DFT results

* InGaZnO4 in a low-density amorphous state at 5.24 g/cm³, O atom (bonded to 1 In and 2 Ga; 3.15 Å from the defect) at interstitial H (charge -1; as a hydroxyl; nearest metals Ga at 2.4 Å, Zn at 2.5 Å, Zn at 2.5 Å, In at 2.6 Å and In at 3.1 Å): LAK on r²SCAN geometries (remark: such values missed their lab check; a learned potential made the glass; metals trap two of the electrons, and in HSE06 such forms are almost never as stable as charge +1; includes a lasting rearrangement of the glass) C_Q(¹⁷O) 4.08 MHz